First-principles data

Within r²SCAN, the niobium palladium carbide Nb3Pd4C3 (space group P3, trigonal) is found to have a formation energy of -0.30 eV/atom.